{"formula": "bare Ru(0001)", "case": "reaction PhSH → S* + C6H5* + H* (in which further bonds part too; PhSH = benzenethiol), 1.01 nm² cell", "xc": "r2SCAN+rVV10", "remark": "not checked against measurements; other bonds change too", "final-state energy with products adsorbed, relative to reactants at infinite separation [eV]": -5.66}
{"formula": "low-density a-InGaZnO4 model with ρ = 5.24 g·cm⁻³", "case": "O atom (bonded to 1 In, 1 Ga and 1 Zn; 3.65 Å from the defect) at an O vacancy (charge +2; the missing O was bonded to 2 Ga and 1 Zn; nearest metals Zn at 2.8 Å, Ga at 3.0 Å, Ga at 3.1 Å, Ga at 3.1 Å and Zn at 3.1 Å)", "xc": "HSE06 on r2SCAN geometries", "remark": "such values missed their lab check; a learned potential made the glass; includes a lasting rearrangement of the glass", "nuclear quadrupole coupling constant C_Q of ¹⁷O [MHz]": 6.50}
{"formula": "single Cu atom adsorbed on the (20-1) surface (Al/Cu termination) of C2/m-structured CuAl", "case": "ideal cut, cell with β = 125°", "xc": "RPBE", "remark": "not checked against measurements; a lower form of the defect may exist; another, rearranged cut of this plane is lower; this ideal face wouldn't be stable in equilibrium", "effective formation energy E_f,eff at T = 300 °C, referenced to the stoichiometric bulk [eV]": 0.13}
{"formula": "Y in place of Hf paired with a vacancy of O at the 180° domain wall on (100) in polar orthorhombic (Pca21) HfO2", "case": "with the tetragonal pattern kept and the polar layers in register, charge +1, defect at (0.5, 0, 0.5) and (0.25, -0.25, 0.75) of the non-polar parent's cell, 3-fold O site, one defect per 51 Å² of wall", "xc": "r2SCAN on r2SCAN+rVV10 geometries", "remark": "not checked against measurements; uncorrected for its images' field, which can attract the wall", "energy difference between the two domains (absolute value) [eV]": 0.119}
{"formula": "W substituting for Si at the (112)[1-10] symmetric tilt grain boundary in C11b MoSi2", "case": "1.22 solute atoms per nm²", "xc": "r2SCAN + Landauer transport", "remark": "this method missed its lab check on pure metals' clean boundaries; may not be converged; sensitive to the cell, as the crystal has few channels", "segregation-induced change in GB specific resistance [fΩ m²]": -5, "specific resistance [fΩ m²]": 9.87, "R̄ [%]": 56.2, "Landauer–Büttiker conductance per unit area [×10¹⁵ S/m²]": 0.05690}
{"formula": "the reaction MoO2I2* → MoO2I* + I* on Mo(110) precovered with 23.2 B per nm²", "case": "1.12 nm² cell", "xc": "r2SCAN+rVV10//rev-vdW-DF2", "remark": "the same calculation in rev-vdW-DF2 missed its lab check on clean surfaces' barriers; the path may rise further; only an estimate, as no saddle converged", "E_TS − E_IS, with the adsorbed reactant as initial state [eV]": 0.21, "TS energy vs. gas-phase reactant [eV]": -1.53}
{"formula": "amorphous TaN with one Ta atom replaced by Zr", "case": "average over sites", "xc": "r²SCAN", "remark": "not checked against measurements; a learned potential made the glass; sites were chosen for an easy hop of the host's atom", "binding energy with an adjacent tantalum vacancy, positive when binding is favorable [eV]": 0.21, "vacancy-hop activation energy relative to Ta self-diffusion (migration barrier difference minus binding energy) [eV]": -0.64}
{"formula": "TiNI3 adsorbed on TiN(100) exposing both N and Ti atoms", "xc": "RPBE//rev-vdW-DF2", "remark": "the same calculation in rev-vdW-DF2 missed its lab check", "E_form using solid Ti and HI, NH3 and H2 gases as references [eV]": -4.71}
{"formula": "bixbyite In2O3", "sg": "No. 206", "case": "native oxygen interstitial complexed with titanium on the indium site (O_i–Ti_In), charge 0, spin 1/2, on the In site with 6 O at a mean 2.19 Å, about C1 symmetry, nucleus: In with 6 O at 2.12 to 2.27 Å, 2.64 Å from the atom with the most spin", "xc": "PBEsol on HSE06 geometries", "remark": "this charge is never the stable one; the isotropic part lacks core polarization", "indium-115 isotropic HFC constant [MHz]": -41.8, "b(¹¹⁵In) (A∥ = a + 2b) [MHz]": 2.13}
{"formula": "product complex of the gas-phase ligand exchange Co(CH2CHCH2)(CO)3 + SiH3N(CH3)2 → Co(N(CH3)2)(CO)3 + SiH3CH2CHCH2", "case": "S = 0", "xc": "ωB97X-D3(BJ)", "entropy relative to the separated reactants at 298 K and 1 bar [J/(mol K)]": -208.4, "net charge of the first reactant fragment from Hirshfeld population analysis [e]": 0.17}
{"formula": "amorphous SiO2 with a methylated surface, used as a model of SiOCH, having 2.8 Si-CH3 and 1.4 OH per square nanometer", "case": "reaction O-H* + Ru(EtCp)2 → O-Ru(EtCp)* + EtCpH (Ru(EtCp)2 = bis(ethylcyclopentadienyl)ruthenium) at a full inhibitor layer of (dimethylamino)trimethylsilane (bound by SiMe3(NMe2) + H* → SiC3H9* + C2H7N; 0.7 per nm²), 1.45 nm² supercell", "xc": "r2SCAN+rVV10", "remark": "one patch of a glass that a learned potential made; the slab may have a lower form", "q_B(reacting O, TS) from Bader charge analysis [e]": -1.44, "q_B(reacting H, TS) from Bader charge analysis [e]": 0.42, "q_B(reacting Ru, TS) from Bader charge analysis [e]": 0.81, "q_B(reacting C, TS) from Bader charge analysis [e]": -0.18}
{"formula": "thermal ALD of CoSi on Co/Si-terminated CoSi(100) from Co(tmeda)Cl2, then Si2Cl6, then H2", "case": "doses: 10 Pa for 2 s then 100 Pa for 10 s then 100 Pa for 10 s, with 5 s purges, tmeda: tetramethylethylenediamine", "xc": "a mean-field microkinetic model on rev-vdW-DF2 (worse than guessing on published processes)", "remark": "this model missed its lab check; growth from the precursor alone may be false; the precursor already loosens a ligand as it lands; the model has no sink for the precursor's carbon, so any that stays limits growth; some by-products' volatility is assumed; self-limited growth; the amount may depend on the film's assumed reach", "net growth per cycle (GPC) of Co at 400 °C [atoms/nm²]": 17, "net growth per cycle (GPC) of Si at 400 °C [atoms/nm²]": 17}